Computed values

a single In adatom on bare TiN(100) | r2SCAN+rVV10 (remark: this method missed its lab check on barriers; the program warned about an electronic state) | hopping diffusion barrier in the easiest direction 0.257 eV
isolated titanium atom adsorbed on the graphene basal plane | r2SCAN+rVV10 (remark: this method missed its lab check on barriers) | hopping diffusion barrier in the easiest direction 0.328 eV
Ru/W(110) (single adatom, 3% biaxial compression) | DFT (PBEsol) (remark: not checked against measurements) | hopping diffusion barrier in the easiest direction 0.906 eV
a single Ag adatom on Ti(0001) | r2SCAN+rVV10 (remark: this method missed its lab check on barriers) | hopping diffusion barrier in the easiest direction 0.040 eV
individual Co ad-atom on Co(0001) whose topmost layer has one in four atoms replaced by Sn | r2SCAN+rVV10 (remark: not checked against measurements; the added element's arrangement is assumed) | hopping diffusion barrier in the easiest direction 0.486 eV
a single Ru adatom on Cu(111) with W in a quarter of its top layer | DFT (PBEsol) (remark: not checked against measurements; the adatom is metastable, as it's lower once it enters or rearranges the surface; it may sink or react before it hops; the added element's arrangement is assumed) | hopping diffusion barrier in the easiest direction 0.770 eV | barrier for exchange with a surface atom 0.665 eV
isolated Co adatom on Ru(0001) covered with 0.25 ML of C | RPBE (remark: not checked against measurements; the added element's arrangement is assumed) | hopping diffusion barrier in the easiest direction 0.634 eV
a single Ru adatom on Rh(111) | r2SCAN+rVV10 (remark: this method missed its lab check on barriers; functionals disagree on its spin; the slab's magnetism may be an artefact) | hopping diffusion barrier in the easiest direction 0.140 eV
single Ru adatom on Mo(110) covered by one pseudomorphic W layer | DFT (PBEsol) (remark: not checked against measurements; the added element's arrangement is assumed) | hopping diffusion barrier in the easiest direction 0.867 eV
single Cu adatom on Pt(111) covered by one pseudomorphic Ag layer | RPBE (remark: not checked against measurements; the added element's arrangement is assumed) | hopping diffusion barrier in the easiest direction 0.059 eV
a single Cu adatom on monolayer 1T-PtSe2 | rev-vdW-DF2 (remark: the same calculation in r2SCAN+rVV10 missed its lab check on barriers) | hopping diffusion barrier in the easiest direction 0.131 eV
a single Cu adatom on bare tetragonal W2N(001), of the β-Mo2N type | rev-vdW-DF2 (remark: the same calculation in r2SCAN+rVV10 missed its lab check on barriers; the surface is metastable, as it has a lower form) | hopping diffusion barrier in the easiest direction 1.038 eV | hopping diffusion barrier in the second easiest direction 1.054 eV